Crystal & Symmetry & Case & Method & Result \\
\hline
Ba2YAg5S6 & C2/m & - & r2SCAN & E_form -1.24 eV/atom \\
Ga4SbAs3 & P-43m & (100) surface, ending in half a plane of SbAs over 2 Ga & r²SCAN+rVV10 & directionally averaged tensile surface stress 1.4 N/m \\